β-Ga2O3 in C2/m, Zr on Ga's site next to a vacancy of Ga, on the Ga site with 4 O neighbours at a mean 1.84 Å and the Ga site with 4 O neighbours at a mean 1.84 Å, net spin 1 μB at charge +1 and 2 μB at charge 0, in a metastable form at charge +1
functional: HSE06 hybrid DFT
remark: it has rearranged away from the named sites; one charge is never the lowest (negative U); may be a broken-symmetry spin state; its two charges lie on unlike sites
(0/+1) level relative to the valence band maximum: 0.36 eV
(0/+1) level's depth below the conduction band minimum: 3.85 eV

adsorbed F on F-precovered (5.1 nm⁻²) Si-terminated PtSi(011) (cell axes ordered b < a < c), periodic surface cell of 1.58 square nanometres
functional: r²SCAN+rVV10//rev-vdW-DF2
remark: the same calculation in rev-vdW-DF2 missed its lab check on clean surfaces; the surface itself rearranges
chemisorption or physisorption energy (negative if bound): -4.62 eV
ΔE_ads relative to the clean surface (positive = weaker adsorption): 1.08 eV